* InSn2, (001) film, about 7 Å thick, with Pb for the outermost Sn: sX-LDA (remark: doubtful) N(E) within ~0.2 eV of EF 0.593 states/eV per atom
* SrRuGe3 (space group I4mm), (100) surface, 8.9 Å film: r²SCAN N(E) within ~0.2 eV of EF 0.627 states/eV per atom